First-principles data

formula & symmetry & system & functional & remark & result \\
\hline
ZB InP & - & Ga dopant on a P site, total spin moment of 0 μB in the +4 charge state and 1 μB in the +3 charge state, with a metastable structure in the +3 charge state & r2SCAN + one-dimensional multiphonon theory with HSE06 coupling & it has rearranged away from the named sites; one charge is never the lowest (negative U); such values missed their lab check badly, and real capture can be far faster & direct multiphonon capture cross-section at 300 K (hole capture at charge +3) 1.8e-19 cm² \\
Ge-I & - & Ge vacancy, total spin moment of 1 μB in the -3 charge state and 0 μB in the -4 charge state & HISS + one-dimensional multiphonon theory with HSE06 coupling & depends on where the coupling is taken; such values missed their lab check badly, and real capture can be far faster & direct multiphonon capture cross-section at 300 K (electron capture at charge -3) 8.9e-18 cm² \\
β-Si$_3$N$_4$ & - & N-on-Si antisite, total spin moment of 1 μB in the -2 charge state and 0 μB in the -3 charge state & r2SCAN + one-dimensional multiphonon theory with HSE06 coupling & the carrier changes its orbital on the way; the repulsion is overstated; such values missed their lab check badly, and real capture can be far faster & direct multiphonon capture cross-section at 300 K (electron capture at charge -2) 2.7e-19 cm² \\
m-HfO$_2$ & - & P dopant on an O site, 3-fold Hf-coordinated O site, mean distance 2.08 Å, total magnetic moment 0 μB for q = +5 and 1 μB for q = +4, metastable configuration for q = +4 & r2SCAN + one-dimensional multiphonon theory with HSE06 coupling & it has rearranged away from the named sites; one charge is never the lowest (negative U); other routes probably dominate; such values missed their lab check badly, and real capture can be far faster & direct multiphonon capture cross-section at 300 K (electron capture at charge +5) 4.6e-17 cm² \\
4H-SiC & P6$_3$mc & interstitial N, total spin moment of 1 μB in the 0 charge state and 0 μB in the -1 charge state, with a metastable structure in the -1 charge state & HISS + one-dimensional multiphonon theory with HSE06 coupling & such values missed their lab check badly, and real capture can be far faster & direct multiphonon capture cross-section at 300 K (electron capture at charge 0) 1.3e-14 cm² \\
hexagonal GaN & - & complex of a Mn dopant on a Ga site and a vacant Ga site, total spin moment of 4 μB in the +1 charge state and 5 μB in the 0 charge state & DD-r2SCAN + one-dimensional multiphonon theory with HSE06 coupling & the spin is unsure; from an extrapolated curve; other routes probably dominate; such values missed their lab check badly, and real capture can be far faster & direct multiphonon capture cross-section at 300 K (electron capture at charge +1) 1.3e-24 cm² \\
beta-Ga$_2$O$_3$ & - & Li dopant on a Ga site, 4-fold O-coordinated Ga site, mean distance 1.84 Å, total magnetic moment 1 μB for q = -1 and 0 μB for q = -2, metastable configuration for q = -2 & HISS + one-dimensional multiphonon theory with HSE06 coupling & the host also self-traps holes; from an extrapolated curve; other routes probably dominate; such values missed their lab check badly, and real capture can be far faster & direct multiphonon capture cross-section at 300 K (hole capture at charge -2) 8.9e-16 cm² \\
diamond cubic Si & Fd-3m & Se on Si's site next to interstitial H, net spin 0 μB at charge +1 and 1 μB at charge 0 & HISS + one-dimensional multiphonon theory with HSE06 coupling & depends on the cell's size; from an extrapolated curve; near or past the s-wave limit, so it only shows fast capture; such values missed their lab check badly, and real capture can be far faster & direct multiphonon capture cross-section at 300 K (electron capture at charge +1) 1.7e-13 cm² \\
alpha-quartz SiO2 & P3221 & interstitial Fe, net spin 3 μB at charge -1 and 2 μB at charge -2, in a metastable form at charge -1 & HSE06 + one-dimensional multiphonon theory & a real capture probably passes through an excited state; the repulsion is overstated; such values missed their lab check badly, and real capture can be far faster & direct multiphonon capture cross-section at 300 K (electron capture at charge -1) 3e-19 cm²; direct multiphonon capture cross-section at 150 K (electron capture at charge -1) 1.5e-20 cm²; direct multiphonon capture cross-section at 450 K (electron capture at charge -1) 1.1e-18 cm²; direct multiphonon capture coefficient at 300 K (electron capture at charge -1) 5e-12 cm³/s; activation energy of the capture cross-section near 300 K (electron capture at charge -1) 0.09 eV \\
hexagonal La$_2$O$_3$ & P$\bar{3}$m1 & vacant O site, 4-fold La-coordinated O site, mean distance 2.39 Å, total magnetic moment 1 μB for q = -1 and 2 μB for q = -2, metastable configuration for q = -1 & HISS + one-dimensional multiphonon theory with HSE06 coupling & one charge is never the lowest (negative U); the spin is unsure; such values missed their lab check badly, and real capture can be far faster & direct multiphonon capture cross-section at 300 K (electron capture at charge -1) 4.4e-16 cm² \\
HfZrO4 & Pc & Cu on Hf's site, net spin 3 μB at charge 0 and 2 μB at charge -1 & HISS + one-dimensional multiphonon theory with HSE06 coupling & the same atoms are lower as another defect; the spin is unsure; a lower electronic state was found; a real capture probably passes through an excited state; the host also self-traps holes; from an extrapolated curve; near or past the s-wave limit, so it only shows fast capture; such values missed their lab check badly, and real capture can be far faster & direct multiphonon capture cross-section at 300 K (hole capture at charge -1) 9.7e-14 cm² \\
zinc-blende SiGe & F-43m & Re on Si's site, an ordered alloy, net spin 2 μB at charge +1 and 1 μB at charge 0 & r2SCAN + one-dimensional multiphonon theory with HSE06 coupling & one charge would lose its carrier to a band; other routes probably dominate; depends on where the coupling is taken; such values missed their lab check badly, and real capture can be far faster & direct multiphonon capture cross-section at 300 K (hole capture at charge 0) 1.9e-22 cm² \\
HfSiO4 & I41/amd & vacancy of Si, net spin 1 μB at charge -3 and 0 μB at charge -4, in a metastable form at charge -3 & DD-r2SCAN + one-dimensional multiphonon theory with HSE06 coupling & one charge is never the lowest (negative U); an unsure charge correction; the carrier changes its orbital on the way; from an extrapolated curve; other routes probably dominate; such values missed their lab check badly, and real capture can be far faster & direct multiphonon capture cross-section at 300 K (hole capture at charge -4) 6.3e-22 cm² \\
ZnGaInO$_4$ & P2/m & vacant Ga site, no cation disorder, net spin moment per supercell 1 μB in charge state -2 and 0 μB in charge state -3 & HISS + one-dimensional multiphonon theory with HSE06 coupling & one charge is never the lowest (negative U); the same atoms are lower as another defect; other routes probably dominate; such values missed their lab check badly, and real capture can be far faster & direct multiphonon capture cross-section at 300 K (electron capture at charge -2) 3.2e-20 cm² \\
zinc-blende GaAs & F-43m & Pt on Ga's site, net spin 2 μB at charge +1 and 3 μB at charge 0 & DD-r2SCAN + one-dimensional multiphonon theory with HSE06 coupling & the spin is unsure; from an extrapolated curve; such values missed their lab check badly, and real capture can be far faster & direct multiphonon capture cross-section at 300 K (hole capture at charge 0) 3.9e-15 cm² \\
monoclinic ZrO$_2$ & - & S dopant on an O site, at the O site with 3 Zr neighbors (average distance 2.09 Å), spin moment 1 μB in the +1 charge state and 0 μB in the 0 charge state & HISS + one-dimensional multiphonon theory with HSE06 coupling & it has rearranged away from the named sites; one charge is never the lowest (negative U); from an extrapolated curve; other routes probably dominate; depends on where the coupling is taken; such values missed their lab check badly, and real capture can be far faster & direct multiphonon capture cross-section at 300 K (electron capture at charge +1) 3.5e-22 cm² \\